| Formula | Symmetry | Case | Functional | Remark | Result |
|---|---|---|---|---|---|
| BaCd₁₁ | I4₁/amd, #141 | mercury-on-cadmium substitution (site 2 of 3), 1 out of 22 | DFT (r2SCAN) | doubtful: the average over energy may be far from the value at the Fermi level itself, and can even change the other way | density of states within about 0.4 eV of the Fermi level 0.271 states/eV per atom |
| CSi₅ | P3m1, #156 | neutral silicon vacancy defect (site 5 of 5), supercell size: 24 atoms | GFN1-xTB (tight binding) | - | density of states within about 0.4 eV of the Fermi level 0.342 states/eV per atom |
| TiS₂ | P-3m1, #164 | - | GFN1-xTB (tight binding) | doubtful: it relaxed to a cell whose proportions differ from the given one's by over 8% | density of states within about 0.4 eV of the Fermi level 0.582 states/eV per atom |
| Y₂CeH₉ | P-3m1, #164 | neutral hydrogen vacancy defect (next to 1 Ce, 10 H and 3 Y), supercell size: 36 atoms | DFT (PBE) | doubtful | density of states within about 0.4 eV of the Fermi level 0.500 states/eV per atom; spin polarisation near the Fermi level 69.32 %; net spin moment of the cell 3.172 μB |